Simulation summary

HSE06 gives SrMg2P2O8 (P-3) a calculated direct band gap of 6.710 eV. LAK gives CaNi2GaSi (I4mm) a heat of formation of -0.4 eV atom⁻¹. LDA gives Mg2TeSe (P4/mmm) (remark: doubtful) a static relative permittivity of 40. rSCAN predicts that CsCaAs (P4/nmm) has a calculated VBM–CBM gap of 1.9 eV.